orthorhombic B4O7Zn (space group #63), gap: G0W0, wavelength: 193, thickness: 500 by G0W0 from r²SCAN => calculated G0W0 band gap used for the scissor correction of the spectrum 8.90 eV